First-principles data

O on N's site in a stack of amorphous HfO2 between TaN(001) electrodes with 4.8 more O per nm², 4.4 Å inside the electrode from interface 1, at a site bonded to 6 Ta, 8.0×10¹³ per cm² | HSE06 (remark: one site in one model) | Bader charge on O: -1.45 e
O on N's site in a stack of monoclinic ZrO2(010) between TiN(001) electrodes, 4.2 Å inside the electrode from interface 1, at a site bonded to 6 Ti, 9.2×10¹³ per cm² | PBEsol (remark: one site in one model) | Bader charge on O: -1.40 e
interstitial O in a stack of orthorhombic Hf0.5Zr0.5O2 between TiN(111) electrodes, 2.6 Å deep in the electrode from interface 1, areal density 6.3×10¹³ cm⁻² | HSE06 (remark: one site in one model; only metastable here; run without spin) | Bader charge on O: -1.24 e
O_N in an amorphous-Al2O3 stack between TiN(001) electrodes carrying 5.2×10¹⁴ additional O per cm², located in the electrode at a distance of 4.3 Å from interface #1, CN = 6 (Ti), areal concentration 8.6×10¹³ cm⁻² | HSE06 (remark: one site in one model) | Bader charge on O: -1.50 e
Ti on W's site beside O on Se's site in free-standing monolayer 2H-WSe2 | HSE06 (remark: such sites, shapes and spins missed their lab check) | O Bader charge, charge state -1: -1.20 e | total spin magnetization for charge state -2: 0.0 Bohr magnetons | d(Ti–O) to the nearest neighbour at q = -2: 2.02 Å | Ti Bader charge, charge state -2: 1.68 e | d(O–Ti) to the nearest neighbour at q = -2: 2.02 Å | O Bader charge, charge state -2: -1.20 e
interstitial O in a stack of monoclinic HfO2(010) between Mo(110) electrodes, 3.4 Å inside the electrode from interface 1, 9.4×10¹³ per cm² | LAK (remark: one site in one model) | Bader charge on O: -1.29 e
zinc-blende BP in #216, point defect O(P) | r2SCAN (remark: this charge state isn't settled) | QTAIM charge of the O atom with the defect in the -1 charge state: -1.54 e
O on N's site in a stack of amorphous SiO2 between TiN(001) electrodes with 1.7 more O per nm², 4.2 Å inside the electrode from interface 2, at a site bonded to 6 Ti, 8.6×10¹³ per cm² | PBEsol (remark: one site in one model) | Bader charge on O: -1.40 e
rhombohedral Sb2Te3, point defect O(Te), Wyckoff position 6c, coordinated by 3 Sb at an average distance of 3.00 Å | r2SCAN+rVV10 | QTAIM charge of the O atom with the defect in the 0 charge state: -1.22 e
O interstitial in a TaN(001)/amorphous Al2O3/TaN(001) stack with 4.8 additional O per nm², 3.3 Å deep in the electrode from interface 1, areal density 8.0×10¹³ cm⁻² | HSE06 (remark: one site in one model) | Bader charge on O: -1.31 e
CaF2 in Fm-3m, O on F's site | r2SCAN | QTAIM charge of the O atom with the defect in the +2 charge state: -0.03 e | QTAIM charge of the O atom with the defect in the +1 charge state: -0.25 e | QTAIM charge of the O atom with the defect in the 0 charge state: -0.83 e | QTAIM charge of the O atom with the defect in the -1 charge state: -1.46 e
substitutional O_N in the TiN(001)-electrode/a-Ta2O5/TiN(001)-electrode stack, electrode termination layer at interface 1, bonded to 1 Ta and 5 Ti atoms, sheet density 8.6×10¹³/cm² | HSE06 (remark: one site in one model) | Bader charge on O: -1.47 e